| formula | system | method | remark | result |
|---|---|---|---|---|
| bare Ru(0001) substrate | ordered monolayer of the carboxylic acid C11H5F17O2 (R-COOH → RCOO* + ½ H2, R = 1H,1H,2H,2H-perfluorodecyl) | r²SCAN+rVV10 on rev-vdW-DF2 geometries | not checked against measurements; a small difference, which magnifies errors | reaction energy per added molecule (on going from 2.27 to 2.65 per nm², negative if favourable) -3.4 eV; reaction energy per added molecule (on going from 2.65 to 3.17 per nm², negative if favourable) -2.2 eV |
| pristine (111) face of Cu2O | ordered monolayer of the thiol C11H22S (R-SH → RS* + H*, R = undec-10-enyl, H* on a surface anion) | BEEF-vdW on rev-vdW-DF2 geometries | not checked against measurements; a non-stoichiometric surface may be more stable; a small difference, which magnifies errors; at one density or more, the molecules pull a cation off the surface, and may etch it; at one density or more, includes a rearrangement of the surface | reaction energy per added molecule (on going from 3.23 to 4.84 per nm², negative if favourable) -1.6 eV |
| methyl-functionalized amorphous SiO2 (model of SiOCH) with 2.8 Si-CH3/nm² and 1.4 OH/nm² | inhibitor layer of butyltrihydroxysilane (bound by Si(nBu)(OH)3 → SiC4H11O3* + H*, opening a bond of the surface), surface cell area 1.45 nm² | optB88-vdW//r²SCAN+rVV10 | r2SCAN+rVV10 missed its lab check on layers' densities and losses; one patch of a glass that a learned potential made; the slab may have a lower form | reaction energy per added molecule (from 0 to 0.7 per nm²) -1.84 eV; reaction energy per added molecule (from 0.7 to 1.4 per nm²) -1.96 eV; reaction energy per added molecule (from 1.4 to 2.1 per nm²) -1.81 eV; reaction energy per added molecule (from 2.1 to 2.8 per nm²) -1.76 eV |
| clean copper (111) surface | inhibitor layer of pivalic acid (bound by tBuCOOH → C5H9O2* + ½ H2), surface cell area 1.48 nm² | optB88-vdW//r²SCAN+rVV10 | r2SCAN+rVV10 missed its lab check on layers' densities and losses | reaction energy per added molecule (from 0 to 0.7 per nm²) -0.78 eV; reaction energy per added molecule (from 0.7 to 1.3 per nm²) -0.89 eV; reaction energy per added molecule (from 1.3 to 2 per nm²) -0.99 eV; reaction energy per added molecule (from 2 to 2.7 per nm²) -1.13 eV; reaction energy per added molecule (from 2.7 to 3.4 per nm²) -0.68 eV; reaction energy per added molecule (from 3.4 to 4 per nm²) 0.47 eV |
| pristine (100) surface of TiN | inhibitor layer of aniline (bound by aniline → C6H6N* + ½ H2), surface cell area 1.78 nm² | r²SCAN+rVV10 | this method missed its lab check on layers' densities and losses; its electronic state is in doubt | reaction energy per added molecule (from 3.4 to 3.9 per nm²) -0.96 eV; reaction energy per added molecule (from 3.9 to 4.5 per nm²) -0.97 eV; reaction energy per added molecule (from 4.5 to 5 per nm²) -0.23 eV |
| bare monoclinic WO3(001) | ordered monolayer of the sulfonic acid C18H38O3S (R-SO3H → RSO3* + H*, R = octadecyl, H* on a surface anion) | BEEF-vdW on rev-vdW-DF2 geometries | not checked against measurements; a small difference, which magnifies errors; at one density or more, protons moved, so the layer isn't quite the equation's product | reaction energy per added molecule (on going from 1.84 to 3.69 per nm², negative if favourable) -2.0 eV |
| amorphous HfO2 with 6.7×10¹⁴ OH/cm² | inhibitor layer of 2,2,6,6-tetramethyl-3,5-heptanedione (enol) (bound by Hthd + OH* → C11H19O2* + H2O), surface cell area 1.19 nm² | HSE06-D3(BJ)//r²SCAN+rVV10 | r2SCAN+rVV10 missed its lab check on layers' densities and losses; one patch of a glass that a learned potential made | reaction energy per added molecule (from 0 to 0.8 per nm²) -0.93 eV; reaction energy per added molecule (from 0.8 to 1.7 per nm²) -0.97 eV; reaction energy per added molecule (from 1.7 to 2.5 per nm²) 2.01 eV |
| bare W(110) substrate | ordered monolayer of the alkyne C12H5F17 (R-C≡CH → RCC* + ½ H2, R = 1H,1H,2H,2H-perfluorodecyl) | BEEF-vdW on rev-vdW-DF2 geometries | not checked against measurements; a small difference, which magnifies errors | reaction energy per added molecule (on going from 2.36 to 2.83 per nm², negative if favourable) -4.2 eV; reaction energy per added molecule (on going from 2.83 to 3.54 per nm², negative if favourable) -5.2 eV |
| pristine (0001) face of the α polymorph of Al2O3 | ordered monolayer of the thiol C12H23F3S (R-SH → RS* + H*, R = 12,12,12-trifluorododecyl, H* on a surface anion) | BEEF-vdW on rev-vdW-DF2 geometries | not checked against measurements; a small difference, which magnifies errors | reaction energy per added molecule (on going from 2.56 to 3.41 per nm², negative if favourable) -2.2 eV |
| clean platinum (111) surface | inhibitor layer of 3-hexyne (bound by hexyne → C6H9* + ½ H2), surface cell area 1.67 nm² | r²SCAN+rVV10 | this method missed its lab check on layers' densities and losses | reaction energy per added molecule (from 0 to 0.6 per nm²) -2.93 eV; reaction energy per added molecule (from 0.6 to 1.2 per nm²) -2.78 eV; reaction energy per added molecule (from 1.2 to 1.8 per nm²) -2.52 eV; reaction energy per added molecule (from 1.8 to 2.4 per nm²) -2.21 eV; reaction energy per added molecule (from 2.4 to 3 per nm²) -1.28 eV; reaction energy per added molecule (from 3 to 3.6 per nm²) 0.32 eV |
| bare (101)-oriented anatase TiO2 substrate | ordered monolayer of the carboxylic acid C13H26O2 (R-COOH → RCOO* + H*, R = dodecyl, H* on a surface anion) | optB88-vdW on rev-vdW-DF2 geometries | not checked against measurements; a small difference, which magnifies errors | reaction energy per added molecule (on going from 2.58 to 3.45 per nm², negative if favourable) -2.7 eV; reaction energy per added molecule (on going from 3.45 to 5.17 per nm², negative if favourable) -2.6 eV |
| bare Ir(111) substrate | ordered monolayer of the carboxylic acid C19H38O2 (R-COOH → RCOO* + ½ H2, R = octadecyl) | BEEF-vdW on rev-vdW-DF2 geometries | not checked against measurements; a thicker slab probably binds a little more strongly; a small difference, which magnifies errors | reaction energy per added molecule (on going from 3.93 to 4.49 per nm², negative if favourable) -1.1 eV; reaction energy per added molecule (on going from 4.49 to 5.24 per nm², negative if favourable) -1.3 eV |